DFT results

r²SCAN+U gives CaCrSi4O10 (space group P4/ncc) (at 300 K) a lattice thermal conductivity κL of an individual 100 nm crystallite along the a axis of 2.6 W/m·K and a lattice thermal conductivity along the b axis within a single 100 nm grain of 2.6 W/m·K.
r2SCAN gives barytocalcite BaCa(CO3)2 (at 300 kelvin) a lattice thermal conductivity along the b axis within a single 100 nm grain of 1.7 W/m·K.